We ran HSE on trigonal Na2Nb2OSe3 (space group P3m1) and found that its E_f is -1.3 eV per atom.
We ran GGA-PBEsol on UNiAs2 (space group P4/nmm) (remark: not the ground state) and found that its E_f is -0.6 eV per atom.
When monoclinic TlZn2I5 (thallium zinc iodide) (space group C2) is calculated with GGA-PBEsol, the E_f is -0.7 eV per atom.
When Mo2ZrSe5Te (space group P3m1) is calculated with DFT-LDA (remark: doubtful: it includes the strain energy of another functional's geometry), the E_f is -0.7 eV per atom.
We ran GGA-PBEsol on KIF (space group I4/mmm) and found that its E_f is -1.9 eV per atom.
We ran PBEsol+D3(BJ) on monoclinic ZnCd3S4 (zinc cadmium sulfide) (space group Pm) (remark: doubtful: it includes the strain energy of another functional's geometry) and found that its E_f is -0.7 eV per atom.
When orthorhombic Pt-Zn compound Pt5Zn3 (space group Cmmm) is calculated with LAK (remark: doubtful: it includes the strain energy of another functional's geometry), the E_f is -0.5 eV per atom.
We ran r2SCAN+D3(BJ) on trigonal ZrPt2Se6 (zirconium platinum selenide) (space group P-31m) and found that its E_f is -0.7 eV per atom.
When Mn5CoIn6 (space group Immm) is calculated with HSE (remark: doubtful), the E_f is 0.0 eV per atom.
We ran r²SCAN on tetragonal AgAuGa2Se4 (silver gold gallium selenide) (space group I-4) and found that its E_f is -0.5 eV per atom.
When monoclinic Au-Ag-Sn compound Au4Ag2Sn3 (space group C2/m) is calculated with vdW-DF-cx (remark: doubtful: it relaxed to a cell whose proportions differ from the given one's by over 8%), the E_f is 0.0 eV per atom.
When Cr2NbTe6 (space group P-31m) is calculated with r2SCAN+rVV10 (remark: not the ground state), the E_f is -0.4 eV per atom.